DFT results

DFT (PBEsol) run on Al2As3In2Sb (space group Pm, no. 6) finished: heat of formation = -0.23 eV/atom
DFT (PBEsol) run on Al2Ga3P2Sb3 (space group Imm2, no. 44) (remark: doubtful: the gap is so narrow that the bands may be inverted) finished: electron effective mass = 0.07 m_e
DFT (PBE) run on Ag7InO4 (space group C2/m, no. 12), pressurized to 20 GPa (remark: doubtful) finished: minimum distance from In to its nearest neighbors = 2.186 Å, distance from indium to the furthest atom in its first coordination sphere = 2.186 Å
vdW-DF-cx run on HfNbSTe3 (space group P3m1, no. 156) finished: heat of formation = -0.79 eV/atom
DFT (PBEsol) run on awaruite (FeNi3) finished: D_calc = 9.023 g/cm3, average nearest-neighbor distance = 2.471 Å, lattice parameter a = 3.495 Å, Fe-site bond length averaged over the 12 nearest neighbours = 2.471 Å [experimental value: a = 3.555 Å (L1_2)]
DFT (PBE) run on InAlN2 (space group P3m1) finished: B0 = 148 GPa
DFT (PBE) run on pretulite (scandium orthophosphate), +1.5% [110] uniaxial strain (remark: doubtful) finished: electron effective mass = 2.50 m_e
DFT (PBEsol) run on MoCrC2 (space group P63/mmc), -1% biaxial strain in the (0001) plane finished: lattice parameter a = 2.766 Å, c-axis length = 10.92 Å, D_calc = 7.894 g/cm3, average nearest-neighbor distance = 2.065 Å, minimum distance from Cr to its nearest neighbors = 2.028 Å, distance from chromium to the furthest atom in its first coordination sphere = 2.028 Å
DFT (PBEsol) run on BrI2PbTl (space group P21/m, no. 11) finished: shortest Pb–X distance (X any atom) = 2.909 Å
revPBE+D3(BJ) run on AgAuMgSn (space group F-43m, no. 216) finished: density of states within about 0.2 eV of the Fermi energy = 0.294 states/eV per atom
DFT (PBE) run on Co3Fe (space group Cmmm, no. 65) finished: density of states within about 0.2 eV of the Fermi energy = 0.986 states/eV per atom, average Fermi velocity = 3.103 10⁵ m/s, spin polarization near EF = -66.01 %, largest local magnetic moment (spin contribution) = 2.487 μ_B
WC run on CoCrLi2P2 (space group P-4m2, no. 115) finished: density of states within about 0.2 eV of the Fermi energy = 0.318 states/eV per atom, spin polarization near EF = -19.72 %, largest local magnetic moment (spin contribution) = 1.615 μ_B
DFT (PBEsol) run on HfN3TiZr (space group P3m1, no. 156), +1.6% [11-20] uniaxial strain finished: lattice parameter a = 3.142 Å, c-axis length = 7.599 Å, D_calc = 9.108 g/cm3, average nearest-neighbor distance = 2.185 Å, minimum distance from N to its nearest neighbors = 2.134 Å, distance from nitrogen to the furthest atom in its first coordination sphere = 2.294 Å
DFT (r2SCAN) run on Al2HfO6Pb (space group R32, no. 155) finished: D_calc = 8.527 g/cm3, average nearest-neighbor distance = 1.970 Å, lattice parameter a = 5.290 Å, c-axis length = 12.91 Å, Pb-site bond length averaged over the 12 nearest neighbours = 2.675 Å
DFT (PBE) run on F6K2MnNa (space group I4/mmm, no. 139), +2.4% isotropic strain within the (001) plane finished: lattice parameter a = 6.019 Å, c-axis length = 8.688 Å, D_calc = 2.850 g/cm3, average nearest-neighbor distance = 2.199 Å, minimum distance from Na to its nearest neighbors = 2.224 Å, distance from sodium to the furthest atom in its first coordination sphere = 2.355 Å [experimental value: unstrained F6K2MnNa (tetragonal distorted elpasolite, I4/mmm): a = 5.778, c = 8.577 Å]
PET-MAD-S 1.6 (machine-learned potential) run on Ga2TeSe (space group P4/mmm) finished: atomic volume = 23.1 Å^3/atom